Within r²SCAN, a substitutional Zr impurity at the Si site adjacent to an O self-interstitial in quartz (SiO2) [P3221] (net spin 1 μB at charge +1 and 0 μB at charge 0) (remark: it has rearranged away from the named sites; one vibration describes it poorly; such values missed their lab check) is found to have an effective vibrational quantum ħΩ at charge +1 along the generalized coordinate Q between charge states +1 and 0 of 24 meV, a Huang-Rhys parameter for charge state 0, from the relaxed geometry of charge state +1 of 99, an effective vibrational quantum ħΩ at charge 0 along the generalized coordinate Q between charge states +1 and 0 of 26 meV and a PL band width W(0 K) for electron capture by the +1 state of 0.51 eV.
An Au substitutional adjacent to the Na interstitial in Si-I (net spin 1 μB at charge +1 and 0 μB at charge 0) was studied in r²SCAN (remark: the spin is unsure; such values missed their lab check), where its effective vibrational quantum ħΩ at charge +1 along the generalized coordinate Q between charge states +1 and 0 equals 21 meV, its Franck–Condon shift d_FC in charge state 0, from the geometry of charge state +1 equals 0.10 eV, its Huang-Rhys parameter for charge state 0, from the relaxed geometry of charge state +1 equals 5.2, its effective vibrational quantum ħΩ at charge 0 along the generalized coordinate Q between charge states +1 and 0 equals 19 meV and its PL band width W(0 K) for electron capture by the +1 state equals 0.10 eV.
A substitutional Cl impurity at the O site in baddeleyite (ZrO2) (on the O site with 3 Zr neighbours at a mean 2.09 Å, net spin 1 μB at charge +2 and 0 μB at charge +1) was studied in r²SCAN (remark: one charge is never the lowest (negative U); one charge would lose its carrier to a band; such values missed their lab check), where its effective vibrational quantum ħΩ at charge +2 along the generalized coordinate Q between charge states +2 and +1 equals 23 meV, its Franck–Condon shift d_FC in charge state +1, from the geometry of charge state +2 equals 1.02 eV, its Huang-Rhys parameter for charge state +1, from the relaxed geometry of charge state +2 equals 27, its effective vibrational quantum ħΩ at charge +1 along the generalized coordinate Q between charge states +2 and +1 equals 31 meV and its PL band width W(0 K) for electron capture by the +2 state equals 0.54 eV.
A substitutional Sc impurity at the Ce site in ceria (CeO2) [Fm-3m] (net spin 2 μB at charge +1 and 1 μB at charge 0) was studied in r²SCAN (remark: the same atoms are lower as another defect; such values missed their lab check), where its effective vibrational quantum ħΩ at charge +1 along the generalized coordinate Q between charge states +1 and 0 equals 25 meV, its Franck–Condon shift d_FC in charge state 0, from the geometry of charge state +1 equals 0.97 eV, its Huang-Rhys parameter for charge state 0, from the relaxed geometry of charge state +1 equals 28 and its effective vibrational quantum ħΩ at charge 0 along the generalized coordinate Q between charge states +1 and 0 equals 31 meV.
Within DD-r2SCAN, a vacancy of Sr in tetragonal SrTiO3 [I4/mcm] (net spin 1 μB at charge -1 and 0 μB at charge -2) (remark: one charge is never the lowest (negative U); depends on the cell's size; may include a distortion of the host itself; such values missed their lab check) is found to have an effective vibrational quantum ħΩ at charge -1 along the generalized coordinate Q between charge states -1 and -2 of 22 meV, a Franck–Condon shift d_FC in charge state -2, from the geometry of charge state -1 of 1.42 eV, a Huang-Rhys parameter for charge state -2, from the relaxed geometry of charge state -1 of 51, an effective vibrational quantum ħΩ at charge -2 along the generalized coordinate Q between charge states -1 and -2 of 23 meV and a PL band width W(0 K) for electron capture by the -1 state of 0.52 eV.
N on O's site next to interstitial H in bixbyite In2O3 [Ia-3] (net spin 0 μB at charge +2 and 1 μB at charge +1, in a metastable form at charge +2) was studied in r²SCAN (remark: one charge is never the lowest (negative U); one vibration describes it poorly; such values missed their lab check), where its effective vibrational quantum ħΩ at charge +2 along the generalized coordinate Q between charge states +2 and +1 equals 54 meV and its effective vibrational quantum ħΩ at charge +1 along the generalized coordinate Q between charge states +2 and +1 equals 36 meV.
Within DD-r2SCAN, Lu on Hf's site next to Lu on Hf's site in monoclinic HfO2 [P21/c] (net spin 1 μB at charge +1 and 0 μB at charge 0) (remark: such values missed their lab check) is found to have an effective vibrational quantum ħΩ at charge +1 along the generalized coordinate Q between charge states +1 and 0 of 25 meV, a Franck–Condon shift d_FC in charge state 0, from the geometry of charge state +1 of 1.38 eV, a Huang-Rhys parameter for charge state 0, from the relaxed geometry of charge state +1 of 44, an effective vibrational quantum ħΩ at charge 0 along the generalized coordinate Q between charge states +1 and 0 of 27 meV and a PL band width W(0 K) for electron capture by the +1 state of 0.54 eV.
Within DD-r2SCAN, a substitutional B impurity at the Si site in 3C-SiC [F-43m] (net spin 1 μB at charge 0 and 0 μB at charge -1) (remark: such values missed their lab check) is found to have an effective vibrational quantum ħΩ at charge 0 along the generalized coordinate Q between charge states 0 and -1 of 46 meV, a Franck–Condon shift d_FC in charge state -1, from the geometry of charge state 0 of 1.23 eV, a Huang-Rhys parameter for charge state -1, from the relaxed geometry of charge state 0 of 16, an effective vibrational quantum ħΩ at charge -1 along the generalized coordinate Q between charge states 0 and -1 of 75 meV and a PL band width W(0 K) for electron capture by the 0 state of 0.52 eV.